{"formula": "HfO8Sn3", "sg": "Pmmm", "case": "+1.5% biaxial strain in the (010) plane", "xc": "PBEsol", "V/N [A^3/atom]": 13}